Calculated properties

NiF2(110), reaction Ni* + TMEDA(g) → Ni(TMEDA)* (TMEDA = tetramethylethylenediamine) at a top Ni atom (originally bonded to 5 F), 1.20 nm² cell; rev-vdW-DF2//r²SCAN+rVV10 (remark: not checked against measurements); reaction energy of the ligand's uptake: -2.82 eV
Rh in place of one Al atom 2.7 Å below the Al-terminated γ-TiAl(110) surface, indices of the four-atom cell; r²SCAN+rVV10 on rescaled rev-vdW-DF2 geometries (remark: the same calculation in rev-vdW-DF2 missed its lab check on pure metals; the slab may have a lower magnetic state); substitution energy (Rh taken from solid Rh, Al returned to solid Al): -0.60 eV; segregation energy (from the like site 5.5 Å deep, negative if this site is favored): -0.09 eV
gaseous SiCl3(hfac), name: trichloro(hexafluoroacetylacetonato)silane; G0W0@ωB97X-D3(BJ)//ωB97X-D3(BJ); binding energy of occupied level 1 (counted from the highest, with levels of like energy grouped): 11.2 eV; binding energy of occupied level 2 (counted from the highest, with levels of like energy grouped): 11.3 eV; binding energy of occupied level 3 (counted from the highest, with levels of like energy grouped): 12.2 eV; binding energy of occupied level 4 (counted from the highest, with levels of like energy grouped): 12.3 eV; binding energy of occupied level 5 (counted from the highest, with levels of like energy grouped): 12.6 eV; binding energy of occupied level 6 (counted from the highest, with levels of like energy grouped): 13.1 eV
monoclinic gallium aluminum nitride (GaAl7N8) (space group Cm, #8), Nb_{Al}, ordered alloy, Wyckoff position 4b, coordinated by 4 N at an average distance of 1.89 Å; HSE (remark: less sure for a partly filled d or f shell; the host's gap may be too narrow); transition level above valence band (+2/+1): 2.71 eV; transition level below conduction band (+2/+1): 2.52 eV; transition level above valence band (+1/0): 3.50 eV; transition level below conduction band (+1/0): 1.73 eV